DFT results

- clean ruthenium (0001) surface, tricarbonyl(trimethylenemethane)ruthenium adsorbed on a full inhibitor layer of diethyl disulfide (bound by Et2S2 → 2 C2H5S*; 2.5 per nm²), lateral cell area: 1.57 nm²: r2SCAN+rVV10 (remark: not checked against measurements) molecular E_ads, negative for exothermic adsorption -0.42 eV
- clean tungsten (110) surface, reaction [C6H12BO2]* + MoCl5 → Cl* + [C6H12BO2]MoCl4* at a full inhibitor layer of pinacolborane (bound by HBpin → BC6H12O2* + ½ H2; 2.7 per nm²), A = 1.48 nm², P = 10 Pa: transition-state theory on rev-vdW-DF2//r2SCAN+rVV10 (remark: not checked against measurements; each molecule is taken to wait as the bound ion; from a constrained structure, not a true saddle; other bonds change too; the adsorbed precursor is ionized, so this holds only at about one per cell; the top may be a constrained point on the way into the layer; the top may be too high; with estimated vibrations) log₁₀ of the net reaction rate per surface site (s⁻¹) at 250 °C, side reactions ignored -9.0, log₁₀ of the net reaction rate per surface site (s⁻¹) at 400 °C, side reactions ignored -4.9, log₁₀ of the net reaction rate per surface site (s⁻¹) at 550 °C, side reactions ignored -4.1
- bare TiN(100) slab, tricarbonyl(cycloheptatriene)molybdenum adsorbed on a full inhibitor layer of acetylacetone (enol) (bound by Hacac → C5H7O2* + ½ H2; 3.4 per nm²), less one molecule per cell,, A = 1.78 nm², P = 10 Pa: transition-state theory on optB88-vdW//r2SCAN+rVV10 (remark: not checked against measurements; with estimated vibrations) log10(θ) at adsorption-desorption equilibrium for the intact molecule, 250 °C, reactions ignored -9.3
- wurtzite-structure (B4) CoO(0001) with 5.7 bridging OH per nm², standing in for the native oxide of cobalt, reaction Mo(cht)(CO)3 → C10H7MoO3* + H* (by C-H scission, and then H2O leaves to the gas, taking the surface's OH with it; Mo(cht)(CO)3 = tricarbonyl(cycloheptatriene)molybdenum), A = 1.40 nm², P = 10 Pa: transition-state theory on r2SCAN+rVV10 (remark: this method missed its lab check on sticking probabilities; a lower path may exist; an upper limit; includes a rearrangement of the surface; the adsorbed molecule has a nearly broken bond) log₁₀ of the net reaction rate per surface site (s⁻¹) at 150 °C, side reactions ignored -5.0, log₁₀ of the net reaction rate per surface site (s⁻¹) at 250 °C, side reactions ignored -3.1, log₁₀ of the net reaction rate per surface site (s⁻¹) at 350 °C, side reactions ignored -2.7, log₁₀ of the net reaction rate per surface site (s⁻¹) at 450 °C, side reactions ignored -2.5
- uncovered cubic TaN(100) in a distorted form, reaction Ru(C6H6)(chd) → C12H13Ru* + H* (by C-H scission, on the surface's metal atoms; Ru(C6H6)(chd) = (benzene)(1,3-cyclohexadiene)ruthenium), A = 1.54 nm², P = 10 Pa: transition-state theory on optB88-vdW//r2SCAN+rVV10 (remark: r2SCAN+rVV10 missed its lab check on sticking probabilities; a higher saddle may lie on the way; a lower path may exist; a structure isn't fully relaxed; crowded by its periodic images; its electronic state is in doubt; the adsorbed molecule has a nearly broken bond; the ideal slab's distortion is peculiar to this cell) Arrhenius Ea of the reaction from the adsorbed state at 250 °C 1.42 eV, log10 of the rate constant from the adsorbed state in s⁻¹ at 250 °C 1.4
- clean copper (111) surface, reaction [C6H6N]* + HfCp2Me2 → Me* + [C6H6N]Hf(C5H5)2Me (HfCp2Me2 = bis(cyclopentadienyl)dimethylhafnium) at a full inhibitor layer of aniline (bound by aniline → C6H6N* + ½ H2; 5.4 per nm²), A = 1.48 nm², P = 10 Pa: transition-state theory on rev-vdW-DF2//r2SCAN+rVV10 (remark: not checked against measurements; a surface atom is drawn up, over an unknown barrier; with estimated vibrations) Arrhenius activation energy for desorption of the gaseous product at 250 °C 1.31 eV, 250 °C desorption rate constant of the gaseous product, as log10(k/s⁻¹) 6.3
- amorphous HfO2 surface bearing 6.7 OH groups per nm², reaction Hf(NMe2)4 → HfC8H24N4(H)* (in which the surface's O-H bond parts, with what it took from the surface in brackets; Hf(NMe2)4 = tetrakis(dimethylamido)hafnium) at a full inhibitor layer of benzoic acid (bound by PhCOOH + OH* → C7H5O2* + H2O; 5.0 per nm²), A = 1.19 nm², P = 10 Pa: transition-state theory on r2SCAN+rVV10 (remark: not checked against measurements; a surface atom is drawn up, over an unknown barrier; from a constrained structure, not a true saddle; one patch of a glass that a learned potential made; the final products' energy is unknown; with estimated vibrations) log₁₀ of the net reaction rate per surface site (s⁻¹) at 150 °C, side reactions ignored -44.7, log₁₀ of the net reaction rate per surface site (s⁻¹) at 250 °C, side reactions ignored -37.2, log₁₀ of the net reaction rate per surface site (s⁻¹) at 350 °C, side reactions ignored -32.0
- amorphous Al2O3 surface bearing 7.2 OH groups per nm², reaction C4H7O2* + H2 → nPrCOOH + H* at a full inhibitor layer of butanoic acid (bound by nPrCOOH + OH* → C4H7O2* + H2O; 4.5 per nm²), A = 1.11 nm², P = 10 Pa: transition-state theory on ωB97M-V//r2SCAN+rVV10 (remark: r2SCAN+rVV10 missed its lab check on layers' densities and losses; a higher saddle may lie on the way; one patch of a glass that a learned potential made; the reference surface relaxed to a lower form; the slab has a lower form) Arrhenius Ea of the reaction from the adsorbed state at 250 °C 2.07 eV, log10 of the rate constant from the adsorbed state in s⁻¹ at 250 °C -8.5, log10 of the reverse rate constant in s⁻¹ at 250 °C 7.0, log10 of the fraction of impinging molecules that react at 250 °C -22.0